Compound, Symmetry, Theory, Energy of formation [eV per atom]
UPt, Cmcm, DFT (r2SCAN), -0.84
LiTi7N8, Pmmm, DFT (r2SCAN), -1.84
LuY17Bi6O36, P1, r2SCANh, -3.14
TiNb4In, Cmmm, DFT (r2SCAN), -0.10